Crystal	Space group	Case	Functional	Remark	Highest Γ-point phonon frequency [cm-1]
tetragonal HfTiMnIr	P4mm	-	HSE06	without LO-TO splitting	350
orthorhombic Mg3V2O8	Cmce	uniaxial [001] strain of +2.4%	r2SCAN	without LO-TO splitting	924
monoclinic CaZn2Ga2N4	Cm	-	r2SCAN	without LO-TO splitting	741
trigonal ZrHf2SSe5	P3m1	-	rVV10	without LO-TO splitting	300
rhombohedral CdAlSbSe	R3m	-	PBEsol	without LO-TO splitting	336
monoclinic CuBrCl	P21/m	-	r2SCAN+D3(BJ)	doubtful; without LO-TO splitting	292
tetragonal Au2In2SnSb	P-4m2	-	MACE-MPA-0 (machine-learned potential)	without LO-TO splitting	126
trigonal YCuS2	P3m1	-	PBEsol	without LO-TO splitting	346